First-principles data

Calculations on the gas-phase dissociation InMe(SiMe3)⁻ → InMe + SiMe3⁻ with ωB97M-V//ωB97X-D3(BJ) (remark: not checked against measurements) yield a dissociation energy at 0 K of 1.52 eV.
Calculations on the gas-phase dissociation SiMe2(NHSiMe3)⁺ → SiMe2 + NHSiMe3⁺ (rearranged) with ωB97M-V//ωB97X-D3(BJ) (remark: not checked against measurements) yield a dissociation energy at 0 K of 3.90 eV.
With ωB97M-V//ωB97X-D3(BJ), we obtain for the gas-phase dissociation SiMe3(SMe)⁺ → SiMe2(SMe) + CH3⁺ (remark: not checked against measurements) a dissociation energy at 0 K of 5.34 eV.
Calculations on the gas-phase dissociation AlH3(SMe2)⁺ → AlH3 + Me2S⁺ with ωB97M-V//ωB97X-D3(BJ) (remark: not checked against measurements) yield a dissociation energy at 0 K of 0.61 eV.